InGa2AlP4 (indium gallium aluminum phosphide) [Amm2], -2% biaxial strain in the (100) plane by DFT (PBEsol) -> volume 20.9 Å³ per atom
Cs2SnSiO4 [P-3m1], on the lattice of Cs2PbSiO4 by DFT (PBEsol) -> mean distance to the nearest neighbour 2.412 Å, mean distance from the Sn site to its 6 nearest neighbours 2.262 Å
Ru-Co-Ni compound RuCoNi2 [C2/m] by DFT (PBEsol) -> density of states within about 0.2 eV of the Fermi level 1.610 states/eV per atom, mean Fermi velocity 2.220 10⁵ m/s
Cr2F3Cl3, two-dimensional (2D) nanosheet, +0.8% uniaxial strain in its plane, at right angles to a shortest lattice vector by DFT (PBE) -> largest spin moment on one atom 3.043 μB